[DFT-r2SCAN] Ca3MoO6 (P21/c): high-frequency dielectric constant ε_∞ = 4.40, min. optical phonon freq. (Γ point) = 85 cm-1, wavenumber of the highest vibrational mode at the Brillouin zone center with TO–LO splitting = 780 cm-1